DFT results

Q: What does GGA-PBEsol give for a (100) film of WMoSi4 (about 8 Å thick ({001} on the underlying tetragonal axes), with As for the outermost Si)?
A: The mean density of states in a window of roughly ±0.2 eV centred on EF is 0.716 states/eV per atom.